Computed values

- gaseous GaMe3(PH3), name: trimethyl(phosphine)gallium: B2GP-PLYP-D3(BJ)//ωB97X-D3(BJ) (remark: not checked against measurements; the ion is at best metastable; a dipole-bound anion wouldn't show in this basis) AEA -0.30 eV
- amorphous In-Ga-Zn oxide (In:Ga:Zn = 4:1:1), In atom (neighbours O at 2.10, 2.12, 2.12, 2.26 and 2.32 Å; nearest metal In at 3.17 Å; 2.23 Å from the defect) with the most spin in its sphere at an O vacancy (charge +1; the missing O was bonded to 4 In; nearest metals In at 2.2 Å, In at 2.2 Å, In at 2.3 Å, In at 2.7 Å and In at 3.8 Å): HSE06 on r2SCAN geometries (remark: a learned potential made the glass; it may ionize in a larger cell; this form is never the stable one in HSE06) s-like net spin within the atom's PAW radius 0.060 electrons, p-electron spin moment of the atom within its PAW sphere 0.031 electrons, nd↑ − nd↓ in the atom's PAW sphere 0.007 electrons
- pair of neutral Hf and W atoms in vacuum, state: lowest found, energy reference: free atoms: scalar-relativistic Hartree-Fock (remark: not checked against measurements) V(r = 0.9 Å) 440.4 eV, V(r = 1 Å) 262.0 eV
- low-density amorphous InGaZnO4 (5.53 g/cm³), O atom (bonded to 1 In and 2 Zn; 3.83 Å from the defect) at interstitial H (charge +1; as a hydroxyl; nearest metals Zn at 2.4 Å, Ga at 2.6 Å, Ga at 2.6 Å, In at 3.1 Å and Zn at 3.2 Å): LAK on r2SCAN geometries (remark: such values missed their lab check; a learned potential made the glass) NQCC C_Q for ¹⁷O 4.11 MHz
- freestanding (111)-oriented monoclinic ZrO2 (P21/c) thin film with a thickness of 8 cation layers, before adsorption: one-shot HSE06 on r2SCAN+rVV10 orbitals and geometries (remark: this method missed its lab check; the k-mesh can miss a band edge) IE from the bulk valence band edge (two-face mean) 7.96 eV
- copper substituting for a single rhodium atom 0.8 Å beneath the silicon-terminated (011) surface of RhSi in the MnP structure, unit cell with b < a < c: r2SCAN+rVV10 on rescaled rev-vdW-DF2 geometries (remark: the same calculation in rev-vdW-DF2 missed its lab check on pure metals) ΔE_sub (Cu from Cu(s), Rh to Rh(s)) 1.26 eV, solute segregation energy (zero at the corresponding site 3.3 Å deep, negative where this site is more stable) -0.32 eV
- gas-phase reaction WCl5 + CH3OH → W(CH3O)Cl4 + HCl: ωB97X-D3(BJ) bond length r(W–Cl) (reactant 1, reacting bond) 2.30 Å, W-Cl Mayer BO (reacting bond, reactant 1) 1.10, Hirshfeld stockholder charge of the first reactant's tungsten atom 0.51 e, separation between the H and O atoms of the second reactant's reacting bond 0.96 Å, MBO of the reacting H–O bond in reactant 2 0.98
- alpha-gallium nitride, scandium dopant on a gallium site next to a magnesium dopant on a gallium site (Sc_{Ga}–Mg_{Ga}), charge -1, Cs symmetry, local vibrational mode: the 3rd highest of 3, in a phonon gap: HSE06 at r2SCAN's lattice (remark: its lab check passed, but had no case like this) mode frequency (harmonic) 369 cm^-1
- the gas-phase dissociation AsH(vinyl) → AsH + C2H3: ωB97M-V//ωB97X-D3(BJ) (remark: not checked against measurements) energy required to break the bond at T = 0 K 3.02 eV
- Rh atom inserted into amorphous WN, atom relaxed after insertion at the largest voids, unweighted mean over sites: RPBE on r2SCAN geometries (remark: the same calculation in r2SCAN missed its lab check; a learned potential made the glass; the glass settled further at some sites; single hops understate the barrier to diffusion) min Em (single hop) 1.30 eV, E_sol at the saddle point of the easiest hop, referenced to bulk Rh 2.10 eV
- amorphous HfO2 with 6.7 OH per nm², reaction O-H* + SiMe3(OMe) → O-SiMe3* + MeOH (SiMe3(OMe) = methoxytrimethylsilane), 1.19 nm² cell: r2SCAN+rVV10 (remark: not checked against measurements; one patch of a glass that a learned potential made) energy of the adsorbed products relative to the separated reactants -1.15 eV, energy of the separated products relative to the separated reactants -0.34 eV, byproduct desorption energy, E_des 0.81 eV
- CF4 adsorbed on 4H-SiC(0001), with one H on each top Si atom, coverage 1.02 per nm², intact: r2SCAN+rVV10 Bader net charge on the adsorbed molecule or its fragments -0.02 e, vacuum-level change caused by the adsorbate -0.02 eV
- a-Al2O3 with a surface OH coverage of 7.2 per nm², reaction O-[C4H12NSi]* + MoO2Cl2 → O-MoOCl2(O[C4H12NSi])* at a full inhibitor layer of bis(dimethylamino)dimethylsilane (bound by SiMe2(NMe2)2 + H* → SiC4H12N* + C2H7N; 1.8 per nm²), less one molecule per cell,, 1.11 nm² supercell, gas pressure 10 Pa: transition-state theory on rev-vdW-DF2//r2SCAN+rVV10 (remark: not checked against measurements; an unconfirmed saddle; one patch of a glass that a learned potential made; other bonds change too; the product can fall back, so it assumes a further step that takes 1 s; the slab has a lower form; with estimated vibrations) log10(r_net / s⁻¹) per site at 250 °C, competing reactions neglected -5.4, log10(r_net / s⁻¹) per site at 400 °C, competing reactions neglected -7.3, log10(r_net / s⁻¹) per site at 550 °C, competing reactions neglected -8.5
- TiN(111) with a full O layer on the sites of the next N layer and one third of the O terminated by H, versus amorphous HfO2 (6.7 OH/nm²), initial uptake of tetrakis(dimethylamido)hafnium after the inhibitor acetylacetone (enol) (100 Pa; a full layer wherever it stays), precursor gas at 10 Pa: transition-state theory on rev-vdW-DF2//r2SCAN+rVV10 (no better than guessing on published processes) (remark: this method missed its lab check on sticking probabilities; first steps on ideal surfaces, not a film's selectivity; one patch of a glass that a learned potential made; the limits are for a further step that takes 1 s or no time; this approach missed its lab check on selectivity; uptake on HfO2 may be too low; uptake on oxidised TiN is rough) lower limit of log10 of the uptake rate on oxidized TiN over that on HfO2 at 150 °C 17.6, lower limit of log10 of the uptake rate on oxidized TiN over that on HfO2 at 250 °C 16.2, log10(rox-TiN/r_HfO2) upper bound (150 °C) 23.8, log10(rox-TiN/r_HfO2) upper bound (250 °C) 24.0
- O-vacancy defect near the interface between GeO2 and Ge(001), 4.9 Å inside amorphous GeO2 from interface 2, site with 2 bonds to Ge, EF set at EV of Ge, exchange with O2 molecules: r2SCAN meta-GGA (remark: one site in one model; not checked against measurements) defect formation energy in charge state 0 3.34 eV, defect formation energy in charge state -1 4.22 eV, defect formation energy in charge state -2 4.29 eV
- chlorine substituting for oxygen in amorphous indium gallium oxide with In:Ga = 3:1, at an O site with original bond lengths of 1.81 and 1.99 Å (Ga–O) and 2.10 Å (In–O), EF at the CBM, relative to ½Cl2 and ½O2: DD-PBE0 (remark: a learned potential made the glass; not checked against measurements; one site in one model; the ion has left its site, so it's more like an interstitial near a neutral vacancy) formation energy in charge state -1 2.83 eV
- perovskite phase of CaZrO3, (001)-oriented film under -1% biaxial strain, space group P21/m: DD-PBE0 on r2SCAN+rVV10 geometries (remark: not checked against measurements) theoretical VBM–CBM gap 6.1 eV
- hexagonal niobium disilicide (space group P6222, no. 180), vacancies created by randomly removing Si atoms, Si-site fraction 9%, overall site fraction 5.8/100: DFT (PBEsol) N(EF) 0.39 states/(eV atom)
- α-cristobalite SiO2(101) slab bearing 4.9 single silanols (≡Si-OH) per square nanometer of surface, band of the bend of OH bonded to Si (the higher in wavenumber of 2 such; one mode per cell) at the reacting site after the step O-SiH3* + H2O → O-SiH2(OH)* + H2 (earlier: SiH3(NiPr2) binds at O-H and loses NiPr2 as HNiPr2), supercell cross-section 1.6 nm²: DFT (PBEsol) (remark: such values missed their lab check in r2SCAN+rVV10; the product may have lower forms) harmonic normal-mode frequency 1122 cm^-1
- polar orthorhombic (Pca21) HfO2 with Mg on 3.12% of the cation sites and compensating vacancies on 1.56% of the O sites, (001) film at -1% biaxial strain, one quasi-random Hf31MgO63 cell, single domain, axis 1 the long one and 3 along the polarization as counted from fluorite: r2SCAN meta-GGA (remark: not checked against measurements) elastic stiffness constant C44 92 GPa, elastic stiffness constant C55 92 GPa, elastic stiffness constant C66 135 GPa
- perovskite BaSnO3, (110) film at -2% biaxial strain, space group Imma, pseudocubic axes a ≤ b, single domain at 0 K and fixed strain: DFT-LDA (remark: not checked against measurements; functionals give different space groups) lowest principal static k-value 16.6, second-largest principal static dielectric constant 18.2, largest principal static dielectric constant 18.5
- formation of the C2H5⁺/CF3⁻ ion pair in electron collisions with free CF3CH2CH3 molecules, parent molecule: 1,1,1-trifluoropropane: r2SCAN-D4//ωB97X-D3(BJ) (remark: not checked against measurements) thermochemical reaction threshold ΔE(0 K) 10.71 eV
- cubic platinum (space group Fm-3m, no. 225), Cd substituting for Pt at an intrinsic stacking fault (ISF) on (111): r2SCAN meta-GGA cadmium Bader net charge at the nearest site to the fault plane 0.75 e, distance between cadmium and its closest atom, for Cd on the site nearest the fault plane 2.807 Å, QTAIM charge of Cd at a site remote from the fault 0.76 e, Cd nearest-neighbour distance far from the fault plane 2.797 Å, relaxation volume Ω_rel in the bulk-like region distant from the fault 2.8 Å3
- β-ZrF4(100) slab, ligand transfer F* + AlH(CH3)2 → H* + AlF(CH3)2, which hands H to a top Zr atom (originally bonded to 6 F), 1.54 nm^2 surface supercell: rev-vdW-DF2//r2SCAN+rVV10 (remark: r2SCAN+rVV10 missed its lab check on barriers; a higher saddle may lie on the way; a lower path may exist) activation energy from the adsorbed state 0.57 eV, TS energy relative to separated reactants -0.93 eV, energy barrier of the back reaction from the adsorbed products 0.27 eV, overall barrier height with desorption, max(Ej − Ei) for state j after state i 2.04 eV